{"compound": "α-cristobalite SiO2(101) with a single-silanol density of 4.9 nm⁻²", "system": "band of the Hf-O stretch of O bonded to C and Hf (mixed with the skeletal bend at O bonded to C and Hf; one mode per cell) at the reacting site after the step O-HfCl3* + glycol → O-HfCl2(OCH2CH2OH)* + HCl (earlier: HfCl4 binds at O-H and loses Cl as HCl), A_cell = 1.6 nm²", "method": "r2SCAN+rVV10", "remark": "the product may have lower forms", "d_avg of the bonds involved in the stretching mode [angstrom]": 1.985, "bond-projected interatomic force constant in Cartesian coordinates [eV/Å²]": 15.0, "share of the assigned vibration in the band [%]": 57}
{"compound": "H/Si(001)-(2×1) (fully covered apart from the reacting sites)", "system": "band of the symmetric Ge-H stretch of GeH3 bonded to Si (one mode per cell) at the reacting site after the step Ge2H6(g) → GeH3* + GeH3* (at the two atoms of one dimer (bare Si and bare Ge)), A_cell = 2.4 nm²", "method": "DFT (PBEsol)", "remark": "the product may have lower forms", "d_avg of the bonds involved in the stretching mode [angstrom]": 1.538}
{"compound": "hydroxylated α-Al2O3(0001) with a bridging OH density of 15.3 nm⁻²", "system": "band of the O-H stretch of hydrogen-bonded OH bonded to two Al (the lower in wavenumber of 2 such; 2 modes per cell) at the reacting site before the step O-SiMe3* + TiCl4 → O-TiCl3* + SiMe3Cl (earlier: SiMe3(NMe2) binds at O-H and loses NMe2 as HNMe2), A_cell = 1.4 nm²", "method": "DFT (PBEsol)", "d_avg of the bonds involved in the stretching mode [angstrom]": 0.988}
{"compound": "amorphous InGaZnO4 surface with 6.9 OH groups per nm²", "system": "band of the O-H stretch of weakly hydrogen-bonded OH bonded to Ga (one mode per cell) at the reacting site before the step O-GaMe2* + H2O → O-GaMe(OH)* + CH4 (earlier: GaMe3 binds at O-H and loses Me as CH4), A_cell = 1.2 nm²", "method": "DFT (PBEsol)", "remark": "one small patch, and a learned potential made the glass", "d_avg of the bonds involved in the stretching mode [angstrom]": 0.985}